DFT results

HSE06+D3 gives AsAt3 [No. 148] a lowest q = 0 optical phonon frequency ν_opt (minus sign if imaginary) of 25.97 cm-1.
DFT (PBEsol) predicts that the Mo-Pd compound MoPd4 [No. 87] ((001) in-plane biaxial strain of +2%) has a lowest q = 0 optical phonon frequency ν_opt (minus sign if imaginary) of 143.0 cm-1.
r2SCAN meta-GGA gives Mg2Ge2PBi3 [No. 5] (shear strain of +2.25% between the [001] and [010] directions) a lowest q = 0 optical phonon frequency ν_opt (minus sign if imaginary) of 29.84 cm-1.
HSE12s predicts that the Zr-Ir-Zn compound ZrIr2Zn [No. 123] ((110) in-plane biaxial strain of +0.75%) has a lowest q = 0 optical phonon frequency ν_opt (minus sign if imaginary) of 132.9 cm-1.
DFT (PBEsol) predicts that MgZn4SeTe4 [No. 160] (pressurized to 4 GPa) has a lowest q = 0 optical phonon frequency ν_opt (minus sign if imaginary) of 19.74 cm-1.
PET-OMAD-S (machine-learned potential) gives the calcium tungsten selenide Ca2WSe5 [No. 5] a lowest q = 0 optical phonon frequency ν_opt (minus sign if imaginary) of 35.54 cm-1.
r2SCAN meta-GGA predicts that alpha-PbO2 (shear strain of +2.4% between the [001] and [100] directions) has a lowest q = 0 optical phonon frequency ν_opt (minus sign if imaginary) of 82.27 cm-1.
HSE06 hybrid DFT gives the beryllium mercury zinc telluride Be2HgZnTe4 [No. 156] a lowest q = 0 optical phonon frequency ν_opt (minus sign if imaginary) of 24.99 cm-1.
MACE-MPA-0 (machine-learned potential) predicts that the strontium germanide SrGe2 [No. 166] has a lowest q = 0 optical phonon frequency ν_opt (minus sign if imaginary) of 94.39 cm-1.
r2SCAN meta-GGA gives NaZr2BiTe2 [R-3m] a lowest q = 0 optical phonon frequency ν_opt (minus sign if imaginary) of 71.25 cm-1.
PET-OMat-S (machine-learned potential) gives the Ca-Al compound Ca3Al [No. 221] a lowest q = 0 optical phonon frequency ν_opt (minus sign if imaginary) of 117.3 cm-1.
DFT (PBEsol) gives Pb2CdSn2S5 [R-3m] (+1.5% biaxial strain in the (0001) plane) a lowest q = 0 optical phonon frequency ν_opt (minus sign if imaginary) of 35.51 cm-1.
MACE-MPA-0 (machine-learned potential) predicts that ordered Mg0.25Zn0.75O [No. 115] (constrained to the CdZn3O4 lattice) has a lowest q = 0 optical phonon frequency ν_opt (minus sign if imaginary) of 97.36 cm-1.
r2SCAN meta-GGA predicts that ordered MgS0.2Se0.8 [No. 71] has a lowest q = 0 optical phonon frequency ν_opt (minus sign if imaginary) of 89.91 cm-1, a mean κ_lat (T = 300 K) of 6.316 W/mK and an orientation-averaged phonon thermal conductivity at 300 K for isotopically pure material of 6.411 W/mK.
rVV10 predicts that AuNO2F6 [P2/m] (at 1.5 GPa) has a lowest q = 0 optical phonon frequency ν_opt (minus sign if imaginary) of 35.35 cm-1.
PBEsol+D3(BJ)-ATM predicts that the zinc tin fluoride ZnSnF6 [No. 225] has a lowest q = 0 optical phonon frequency ν_opt (minus sign if imaginary) of -64.32 cm-1, an average high-frequency dielectric constant of 2.229, a zero-frequency electronic refractive index (directional average) of 1.493 and a birefringence (ne − no) of 0.000.